Q: What does WC give for HgTl2PbBr4 in C2/m (-1.5% biaxial strain in the (100) plane)?
A: The reciprocal of the direction-averaged inverse hole effective mass is 0.448 m_0.

Q: What does OFR2 give for Au4In3Sn3Sb2 in R3m (-0.5% biaxial strain in the (0001) plane)?
A: The DOS near EF (about ±0.4 eV) is 0.431 states/eV per atom.